DFT results

[HSE06] tetragonal SrIrSi (100) surface (space group No. 129), 10.2 Å thick: calculated VBM–CBM gap = 0.0 eV